Computed values

With r²SCAN+U, we obtain for NiIrO4 (No. 65) a fractional change in magnetic moment per fractional change in volume of 1.24 and a modulus of hydrostatic compression of 186 GPa. With r2SCAN, we obtain for Sc3ZnGa3 (No. 12) a fractional change in magnetic moment per fractional change in volume of 0.54 and a modulus of hydrostatic compression of 86.7 GPa. Calculations on MnCuGa2 (P4/mmm) with r2SCAN yield a fractional change in magnetic moment per fractional change in volume of 1.08 and a modulus of hydrostatic compression of 97.5 GPa. Calculations on La2CoAuN (P4/mmm) with r2SCAN yield a fractional change in magnetic moment per fractional change in volume of 1.16 and a modulus of hydrostatic compression of 100 GPa. With r2SCAN, we obtain for Fe2Pt3 (No. 43) a fractional change in magnetic moment per fractional change in volume of 0.39 and a modulus of hydrostatic compression of 216 GPa. Calculations on HfTiZnGa (No. 119) with r2SCAN yield a fractional change in magnetic moment per fractional change in volume of 2.44 and a modulus of hydrostatic compression of 118 GPa. Calculations on La5Si2Te (No. 140) with r2SCAN yield a fractional change in magnetic moment per fractional change in volume of 1.05 and a modulus of hydrostatic compression of 49.1 GPa. Calculations on Ti3Sb (Cmcm) with r2SCAN yield a fractional change in magnetic moment per fractional change in volume of 4.60 and a modulus of hydrostatic compression of 117 GPa. With r2SCAN, we obtain for V3Mn2Al (No. 99) a fractional change in magnetic moment per fractional change in volume of 2.58 and a modulus of hydrostatic compression of 83.7 GPa. With r²SCAN+rVV10, we obtain for La4P2Se (No. 166) a fractional change in magnetic moment per fractional change in volume of 0.33 and a modulus of hydrostatic compression of 56.0 GPa. Calculations on Y7Fe4C9 (No. 12) with r2SCAN yield a fractional change in magnetic moment per fractional change in volume of 2.60 and a modulus of hydrostatic compression of 115 GPa. With r2SCAN, we obtain for CePdAs (No. 194) a fractional change in magnetic moment per fractional change in volume of 0.17 and a modulus of hydrostatic compression of 92.1 GPa.